Computed values

Calculations on n-type conduction in ordered In0.125Ga0.875Sb [F-43m] with HSE06+SOC yield a Seebeck coefficient at 300 K (doping 1e+18 per cm³) of -110 μV/K, a Seebeck coefficient at 300 K (doping 1e+19 per cm³) of -53 μV/K and a Seebeck coefficient at 300 K (doping 1e+20 per cm³) of -74 μV/K. With HSE06+SOC, we obtain for holes in Cd2ZnSe3 [Imm2] a Seebeck coefficient at 300 K (doping 1e+18 per cm³) of 474 μV/K, a Seebeck coefficient at 300 K (doping 1e+19 per cm³) of 286 μV/K, a Seebeck coefficient at 300 K (doping 1e+20 per cm³) of 132 μV/K and a Seebeck coefficient at 300 K (doping 1e+21 per cm³) of 45 μV/K. With r²SCAN+SOC, we obtain for electrons in CdSe [P63mc] a Seebeck coefficient at 300 K (doping 1e+18 per cm³) of -205 μV/K and a Seebeck coefficient at 300 K (doping 1e+19 per cm³) of -68 μV/K. Calculations on n-type conduction in stannite Ag2CdSnS4 with HSE06+SOC yield a Seebeck coefficient at 300 K (doping 1e+18 per cm³) of -268 μV/K, a Seebeck coefficient at 300 K (doping 1e+19 per cm³) of -104 μV/K and a Seebeck coefficient at 300 K (doping 1e+20 per cm³) of -29 μV/K. With HSE06+SOC, we obtain for n-type conduction in BaMg(SO4)2 [R-3] a Seebeck coefficient at 300 K (doping 1e+18 per cm³) of -401 μV/K, a Seebeck coefficient at 300 K (doping 1e+19 per cm³) of -210 μV/K, a Seebeck coefficient at 300 K (doping 1e+20 per cm³) of -66 μV/K and a Seebeck coefficient at 300 K (doping 1e+21 per cm³) of -44 μV/K. Calculations on n-type conduction in rock-salt InN [Fm-3m] with r²SCAN+SOC (remark: The undoped crystal's own electrons and holes change the coefficient by 10 μV/K or more up to 10¹⁸ per cm³ at 600 K and up to 10¹⁹ at 900 K, and the second set's often at heavier doping and lower temperature too. Those values hang on the gap, and on giving electrons and holes the same relaxation time. r2SCAN usually makes a gap too narrow. HSE06 gives these bands a gap of 0.96 eV) yield a Seebeck coefficient at 300 K (doping 1e+18 per cm³) of -194 μV/K and a Seebeck coefficient at 300 K (doping 1e+19 per cm³) of -62 μV/K. With r²SCAN+SOC, we obtain for positive charge carriers (holes) in reedmergnerite (NaSi3BO8) (remark: The holes are so heavy that they may hop rather than move in bands, which the calculation assumes) a Seebeck coefficient at 300 K (doping 1e+18 per cm³) of 743 μV/K, a Seebeck coefficient at 300 K (doping 1e+19 per cm³) of 544 μV/K, a Seebeck coefficient at 300 K (doping 1e+20 per cm³) of 346 μV/K and a Seebeck coefficient at 300 K (doping 1e+21 per cm³) of 144 μV/K. Calculations on n-type conduction in Sr4Al6O12Te [I-43m] with r²SCAN+SOC yield a Seebeck coefficient at 300 K (doping 1e+18 per cm³) of -370 μV/K, a Seebeck coefficient at 300 K (doping 1e+19 per cm³) of -182 μV/K and a Seebeck coefficient at 300 K (doping 1e+20 per cm³) of -54 μV/K.